Calculated properties

At the r²SCAN+SOC level, FeV5 (Cmmm, No. 65) shows an orbital moment μL of Fe for spins parallel to the a axis of 0.024 Bohr magnetons and a Fe orbital magnetic moment (spin quantization axis along c) of 0.022 Bohr magnetons.

According to r²SCAN+rVV10 and r²SCAN, CdI2-type GeI2 (P-3m1, No. 164) has a hole polaron effective mass of 3.7 m_e.